[r²SCAN+rVV10] polar orthorhombic (Pca21) ZrO2 with Ce on 12.5% of the cation sites, with the dopants filling adjacent cation planes in turn, normal to the polar phase's b axis, stress-free, Zr28Ce4O64 cell, single domain, axis 1 the long one and 3 along the polarization as counted from fluorite (remark: not checked against measurements): e33 piezoelectric coefficient = -2.02 C m⁻², e31 piezoelectric coefficient = -1.41 C m⁻², e32 piezoelectric coefficient = -1.75 C m⁻², e15 piezoelectric coefficient = -0.17 C m⁻², e24 piezoelectric coefficient = 0.75 C m⁻²
[r²SCAN+rVV10] wurtzite GaN doped with 8.33% Y on the cation sites, (0001) film, 0% epitaxial strain, one Ga44Y4N48 SQS supercell, single-domain state (remark: not checked against measurements): e33 piezoelectric coefficient = 1.13 C m⁻², e31 piezoelectric coefficient = -0.52 C m⁻², e15 piezoelectric coefficient = -0.32 C m⁻², thin-film piezoelectric stress constant e31,f (clamped) = -0.89 C m⁻²
[r²SCAN+rVV10] wurtzite AlN with In on 8.33% of the cation sites, stress-free, one quasi-random Al44In4N48 cell, single domain (remark: not checked against measurements): e33 piezoelectric coefficient = 1.44 C m⁻², e31 piezoelectric coefficient = -0.60 C m⁻², e15 piezoelectric coefficient = -0.34 C m⁻², thin-film piezoelectric stress constant e31,f (clamped) = -1.01 C m⁻²
[r²SCAN+rVV10] wurtzite GaN doped with 33.3% Lu on the cation sites, (0001) film, 0% epitaxial strain, one Ga32Lu16N48 SQS supercell, single-domain state (remark: not checked against measurements): e33 piezoelectric coefficient = 1.75 C m⁻², e31 piezoelectric coefficient = -0.58 C m⁻², e15 piezoelectric coefficient = -0.29 C m⁻², thin-film piezoelectric stress constant e31,f (clamped) = -1.53 C m⁻²
[PBEsol] cation-codoped polar orthorhombic Hf0.5Zr0.5O2 containing Gd (3.12% of cation sites) and Ta (3.12% of cation sites), unstressed, one Hf15Zr15GdTaO64 special quasi-random structure, single-domain, long axis labelled 1, positive 3 along the polarization relative to the fluorite parent phase (remark: not checked against measurements): e33 piezoelectric coefficient = -1.49 C m⁻², e31 piezoelectric coefficient = -1.67 C m⁻², e32 piezoelectric coefficient = -1.60 C m⁻², e15 piezoelectric coefficient = -0.25 C m⁻², e24 piezoelectric coefficient = 0.74 C m⁻²
[r²SCAN+rVV10] wurtzite AlN with In on 16.7% of the cation sites, with the dopants filling adjacent basal planes in turn, stress-free, Al40In8N48 cell, single domain (remark: not checked against measurements): e33 piezoelectric coefficient = 1.30 C m⁻², e31 piezoelectric coefficient = -0.56 C m⁻², e15 piezoelectric coefficient = -0.39 C m⁻², thin-film piezoelectric stress constant e31,f (clamped) = -0.93 C m⁻²
[r2SCAN] Pca2_1 ZrO2:(Al,Gd) with 3.12% Al and 3.12% Gd on the cation sublattice and 1.56% charge-compensating V_O on the O sublattice, unstressed, one Zr30AlGdO63 special quasi-random structure, single-domain, long axis labelled 1, positive 3 along the polarization relative to the fluorite parent phase (remark: not checked against measurements): e33 piezoelectric coefficient = -1.50 C m⁻², e31 piezoelectric coefficient = -1.92 C m⁻², e32 piezoelectric coefficient = -1.76 C m⁻², e15 piezoelectric coefficient = -0.25 C m⁻², e24 piezoelectric coefficient = 0.82 C m⁻²
[PBEsol] wurtzite Al0.67Sc0.33N with C on 4.17% of the anion sites and O on 4.17% of the anion sites, stress-free, one quasi-random Al32Sc16C2N44O2 cell, single domain (remark: not checked against measurements): e33 piezoelectric coefficient = 2.80 C m⁻², e31 piezoelectric coefficient = -0.78 C m⁻², e15 piezoelectric coefficient = -0.25 C m⁻², thin-film piezoelectric stress constant e31,f (clamped) = -2.72 C m⁻²
[LDA] wurtzite AlN co-doped with Mg (16.7% of cation sites) and Hf (16.7% of cation sites), (0001) film, -3% epitaxial strain, one Al32Mg8Hf8N48 SQS supercell, single-domain state (remark: not checked against measurements): e33 piezoelectric coefficient = 1.66 C m⁻², e31 piezoelectric coefficient = -0.78 C m⁻², e15 piezoelectric coefficient = -0.57 C m⁻², thin-film piezoelectric stress constant e31,f (clamped) = -1.49 C m⁻²
[LDA] wurtzite GaN doped with 8.33% B on the cation sites, (0001) film, 0% epitaxial strain, one Ga44B4N48 SQS supercell, single-domain state (remark: not checked against measurements): e33 piezoelectric coefficient = 0.69 C m⁻², e31 piezoelectric coefficient = -0.43 C m⁻², e15 piezoelectric coefficient = -0.29 C m⁻², thin-film piezoelectric stress constant e31,f (clamped) = -0.60 C m⁻²
[PBEsol] wurtzite Ga0.75Sc0.25N doped with 8.33% Y on the cation sites, fully relaxed, single Ga32Sc12Y4N48 SQS, single domain (remark: not checked against measurements): e33 piezoelectric coefficient = 1.95 C m⁻², e31 piezoelectric coefficient = -0.56 C m⁻², e15 piezoelectric coefficient = -0.29 C m⁻², thin-film piezoelectric stress constant e31,f (clamped) = -1.63 C m⁻²
[HSE06] wurtzite AlN co-doped with Ca (4.17% of cation sites) and Ta (2.08% of cation sites), fully relaxed, single Al45Ca2TaN48 SQS, single domain (remark: not checked against measurements): e33 piezoelectric coefficient = 1.62 C m⁻², e31 piezoelectric coefficient = -0.60 C m⁻², e15 piezoelectric coefficient = -0.33 C m⁻², thin-film piezoelectric stress constant e31,f (clamped) = -1.16 C m⁻²